Within r²SCAN+rVV10, BaGdAgTe2Se (Cmcm, No. 63) is found to have an EFG tensor eigenvalue V_zz for Ag of -0.99 ×10²¹ V/m², an EFG asymmetry parameter η at the Ag site of 0.11, an EFG tensor eigenvalue V_zz for Ba of 0.98 ×10²¹ V/m², an EFG asymmetry parameter η at the Ba site of 0.03, an absolute value of eQV_zz/h at the barium nucleus of 5.60 MHz and a highest nuclear quadrupole resonance frequency of barium of 2.80 MHz.

La2CdO2Se2 (P42/nmc, No. 137) was studied in r2SCAN, where its EFG tensor eigenvalue V_zz for O equals 0.58 ×10²¹ V/m², its EFG asymmetry parameter η at the O site equals 0.25, its absolute value of eQV_zz/h at the oxygen nucleus equals 0.359 MHz, its highest nuclear quadrupole resonance frequency of oxygen equals 0.106 MHz, its EFG tensor eigenvalue V_zz for Se equals -15.4 ×10²¹ V/m² and its EFG asymmetry parameter η at the Se site equals 0.45.

ScNi2Ge2 (P4/nmm, No. 129) was studied in r2SCAN, where its EFG tensor eigenvalue V_zz for Sc equals 1.49 ×10²¹ V/m², its EFG asymmetry parameter η at the Sc site equals 0.00, its absolute value of eQV_zz/h at the scandium nucleus equals 7.93 MHz and its highest nuclear quadrupole resonance frequency of scandium equals 1.70 MHz.

Within r2SCAN, Sc2CoInC (P4/mmm, No. 123) is found to have an EFG tensor eigenvalue V_zz for Sc of -7.89 ×10²¹ V/m², an EFG asymmetry parameter η at the Sc site of 0.20, an absolute value of eQV_zz/h at the scandium nucleus of 42.0 MHz, a highest nuclear quadrupole resonance frequency of scandium of 8.96 MHz, an EFG tensor eigenvalue V_zz for Co of -9.54 ×10²¹ V/m² and an EFG asymmetry parameter η at the Co site of 0.04.

Within r2SCAN, Fe3Rh4Sn (P4/mmm, No. 123) is found to have an EFG tensor eigenvalue V_zz for Rh of 2.31 ×10²¹ V/m², an EFG asymmetry parameter η at the Rh site of 0.92, an EFG tensor eigenvalue V_zz for Sn of -2.48 ×10²¹ V/m² and an EFG asymmetry parameter η at the Sn site of 0.00.

Within r2SCAN, SrCuSn3 (Cmcm, No. 63) is found to have an EFG tensor eigenvalue V_zz for Sr of -1.40 ×10²¹ V/m², an EFG asymmetry parameter η at the Sr site of 0.48, an absolute value of eQV_zz/h at the strontium nucleus of 10.3 MHz, a highest nuclear quadrupole resonance frequency of strontium of 1.69 MHz, an EFG tensor eigenvalue V_zz for Cu of -1.90 ×10²¹ V/m² and an EFG asymmetry parameter η at the Cu site of 0.09.

Nb2Ni2Au (P4/mbm, No. 127) was studied in r2SCAN, where its EFG tensor eigenvalue V_zz for Nb equals -5.14 ×10²¹ V/m², its EFG asymmetry parameter η at the Nb site equals 0.52, its absolute value of eQV_zz/h at the niobium nucleus equals 39.8 MHz, its highest nuclear quadrupole resonance frequency of niobium equals 6.48 MHz, its EFG tensor eigenvalue V_zz for Ni equals 2.82 ×10²¹ V/m² and its EFG asymmetry parameter η at the Ni site equals 0.13.

BaPtBi (Imma) was studied in r²SCAN+rVV10, where its EFG tensor eigenvalue V_zz for Ba equals -8.96 ×10²¹ V/m², its EFG asymmetry parameter η at the Ba site equals 0.49, its absolute value of eQV_zz/h at the barium nucleus equals 51.1 MHz, its highest nuclear quadrupole resonance frequency of barium equals 26.6 MHz, its EFG tensor eigenvalue V_zz for Bi equals -57.0 ×10²¹ V/m² and its EFG asymmetry parameter η at the Bi site equals 0.19.